Formula; Symmetry; Functional; Result
BaPb(CO3)2; Pm, no. 6; DFT (r2SCAN); heat of formation -1.9 eV/atom
thallium indium disulfide; R-3m, no. 166; DFT (r2SCAN); average electron effective mass 0.27 m_0
Na3SnS3; C2/m, no. 12; r²SCAN+rVV10; "calculated density 2.64 g cm⁻³; energy above the convex hull of competing phases 101 meV atom⁻¹; cohesion energy 3.31 eV/atom"
Tl3Ag2SbTe4; C2/m, no. 12; r²SCAN, of the electrons alone, at long wavelengths; "linear birefringence 0.658; n 4.304"